K$_{4}$MgBr$_{6}$ in R$\bar{3}$c / HSE / calculated minimum direct energy gap: 5.44 eV
(100) K$_{5}$GeAs$_{3}$ surface in Pnma / the study of adsorption in HSE06+D4 (starting from r2SCAN's structures) (remark: at this coverage) / HSE06+D4 adsorption energy of hydrogen: 0.30 eV / E$_{ads}$(H) − E$_{ads}$(S) (HSE06+D4): 1.75 eV
ordered CuIn$_{0.5}$Ga$_{0.5}$Te$_{2}$ in I$\bar{4}$ / the study of doping limits (r2SCAN+rVV10, against HSE06's band edges) / n-type pinning energy below the CBM: 0.59 eV / VBM-referenced Fermi energy at the hole-doping limit: -0.34 eV / min(n-type doping limit below CBM, p-type doping limit above VBM): -0.34 eV
K$_{2}$MgSe$_{2}$ in Ibam / r2SCAN+rVV10 / theoretical density: 2.85 g/cm3 / formation energy ΔE$_{cp}$ relative to the most competing phases: -30 meV atom⁻¹ / cohesive energy per atom: 3.27 eV per atom
Mn4Al3 in C2/m / r²SCAN / B$_{0}$: 75 GPa
(111) γ′-trinickel aluminide surface / r²SCAN (remark: on (111), O next to Al and Ni, H to Ni) / r2SCAN final-state (FS) energy of H$_{2}$O split into neighbouring adsorbates: -1.12 eV
bismuth oxytelluride (Bi$_{2}$O$_{2}$Te) in I4/mmm / r2SCAN+rVV10 / theoretical density: 9.58 g/cm3 / formation energy ΔE$_{cp}$ relative to the most competing phases: -32 meV atom⁻¹ / cohesive energy per atom: 3.68 eV per atom
SrAs$_{2}$S$_{4}$ in P1 / r²SCAN / total magnetic moment per atom: 0.00 μB/atom
CdIn$_{26}$P$_{26}$Se in F$\bar{4}$3m, spin polarization neglected / r²SCAN / theoretical density: 4.73 g/cm3 / cohesive energy per atom: 3.23 eV per atom
Zr6Sn2O in P4/mnc / r²SCAN / total magnetic moment per atom: 0.00 μB/atom
MnSn$_{7}$O$_{16}$ in R$\bar{3}$ / r2SCANh (remark: the magnetic order is undecided) / largest site-resolved magnetic moment: 2.71 Bohr magnetons / μ$_{0M}$: 0.14 T / energy gain of the FM state over the most stable alternative spin configuration: 0.0 meV per magnetic atom
Y$_{3}$C$_{2}$ in P$\bar{3}$m1 / optB86b-vdW / total magnetic moment per atom: 0.00 μB/atom